Simulation summary

| formula | space group | case | functional | result |
|---|---|---|---|---|
| Sb2Te3 | - | recoiling Te atom, tetradymite structure, bonded to 3 Sb, 140-atom cell at 0 K, at r2SCAN+rVV10's lattice, kicked about 3° off [11-20], 42° from pointing at a bonded neighbour, on a line that passes 0.2 Å from the Te atom 4.3 Å ahead, one trajectory after a recoil of 8.29 eV | r²SCAN molecular dynamics | primary knock-on atom (PKA) kinetic energy Ek at a simulation time of 8.04 fs 8.13 eV; primary knock-on atom (PKA) kinetic energy Ek at a simulation time of 11.25 fs 7.97 eV; primary knock-on atom (PKA) kinetic energy Ek at a simulation time of 17.78 fs 7.46 eV; primary knock-on atom (PKA) kinetic energy Ek at a simulation time of 24.56 fs 6.68 eV; primary knock-on atom (PKA) kinetic energy Ek at a simulation time of 35.59 fs 5.28 eV; primary knock-on atom (PKA) kinetic energy Ek at a simulation time of 52.42 fs 4.03 eV |
| hexagonal GaN | P63mc | primary Ga recoil, wurtzite, coordinated by 4 N, 192-atom supercell at 0 K, recoil direction about 3° from [000-1] and 69° from the direction to a bonded neighbor, impact parameter 0.2 Å with the N atom 3.2 Å ahead, single trajectory at a recoil energy of 51.4 eV | r²SCAN molecular dynamics | primary knock-on atom (PKA) kinetic energy Ek at a simulation time of 57.84 fs 0.54 eV; primary knock-on atom (PKA) kinetic energy Ek at a simulation time of 87.29 fs 0.33 eV; primary knock-on atom (PKA) kinetic energy Ek at a simulation time of 129.34 fs 0.25 eV; primary knock-on atom (PKA) kinetic energy Ek at a simulation time of 194.68 fs 3.53 eV; primary knock-on atom (PKA) kinetic energy Ek at a simulation time of 289.07 fs 0.41 eV; primary knock-on atom (PKA) kinetic energy Ek at a simulation time of 434.8 fs 0.18 eV |
| N4Si3 | - | primary N recoil, β-Si3N4 lattice, site on a triad axis, 3-fold coordinated by Si, cell size 182 atoms, temperature 0 K, recoil misaligned from [10-10] by ca. 3° and aimed 6° off a bonded neighbour, Si atom at a lateral offset of 0.2 Å and a forward distance of 1.7 Å, one event with 46.9 eV transferred to the struck atom | r²SCAN molecular dynamics | primary knock-on atom (PKA) kinetic energy Ek at a simulation time of 2.66 fs 27.79 eV; primary knock-on atom (PKA) kinetic energy Ek at a simulation time of 3.6 fs 10.38 eV; primary knock-on atom (PKA) kinetic energy Ek at a simulation time of 5.36 fs 3.35 eV; primary knock-on atom (PKA) kinetic energy Ek at a simulation time of 8.2 fs 10.08 eV; primary knock-on atom (PKA) kinetic energy Ek at a simulation time of 12.1 fs 8.81 eV; primary knock-on atom (PKA) kinetic energy Ek at a simulation time of 17.09 fs 5.99 eV |
| cubic AlSb | F-43m | primary Sb recoil, one 24.8 eV recoil event along [-0.08 -1 -0.75] in a 144-atom cell at 0 K, 4-fold coordinated by Al, launched 33° from the vector to a bonded neighbour, initial line of flight passing 0.7 Å from the Sb atom 4.3 Å ahead | r²SCAN molecular dynamics | primary knock-on atom (PKA) kinetic energy Ek at a simulation time of 863.75 fs 0.24 eV; primary knock-on atom (PKA) kinetic energy Ek at a simulation time of 1291.5 fs 0.33 eV; primary knock-on atom (PKA) kinetic energy Ek at a simulation time of 1936.32 fs 0.25 eV |